Computed values

r²SCAN run on monoclinic Ba₂GaTe₄ (P2₁/m) finished: formation energy = -1.35 eV/atom
LAK run on La5BiSe4 (I4/m) (remark: doubtful: it includes the strain energy of another functional's geometry) finished: formation energy = -1.91 eV/atom
LAK run on cubic Au₆BBi₂ (Fm3̄m) (remark: doubtful) finished: density of states within about 0.2 eV of the Fermi level = 0.399 states/eV per atom
GGA-PBEsol run on Ti2TaRu (Ama2) finished: density of states within about 0.2 eV of the Fermi level = 1.188 states/eV per atom
r²SCAN run on trigonal MgMn₅Te₆ (P3m1) finished: calculated band gap = 0.92 eV
WC run on trigonal SrMgZn₂In₂ (P3̄m1) finished: volume = 23.0 Å³/atom
r2SCAN+D3(BJ) run on monoclinic Ba₂BiSb₃Se₈ (Cm) finished: calculated band gap = 0.53 eV
GGA-PBEsol run on hexagonal CaPdP (P6₃/mmc), +2% biaxial strain in the (10-10) plane finished: density of states within about 0.2 eV of the Fermi level = 0.594 states/eV per atom, energy relative to the unstrained cell = 6.505 meV/atom, mean in-plane stress, positive in tension = 2.641 GPa